Computed values

amorphous InGaZnO4 (cooled at 270 K/ps), Zn atom (bonded to 5 O; 2.48 Å from the defect) at interstitial H (charge +1; as a hydroxyl; nearest metals Zn at 2.5 Å, Ga at 2.6 Å, In at 2.6 Å, Zn at 2.9 Å and In at 3.1 Å) by LAK on r2SCAN geometries (remark: such values missed their lab check; a learned potential made the glass) -> ⁶⁷Zn quadrupole coupling C_Q (eQV_zz/h) -7.9 MHz